When cubic Mo6CuPt (Pm-3) is calculated with LDA, the volume is 14.5 Å³ per atom.

When monoclinic CaOCl (C2/m) is calculated with r2SCAN+D3(BJ), the volume is 19.3 Å³ per atom.